First-principles data

B-for-Si substitution at the (211) twin boundary in C11b WSi2 (X_Si substitutional at the GB, distance to GB plane 2.0 Å, one X atom per 0.85 nm²) was studied in DFT-r2SCAN (remark: not checked against measurements), where its segregation energy from substitutional solution in the WSi2 bulk (negative when the solute is bound) equals -0.23 eV.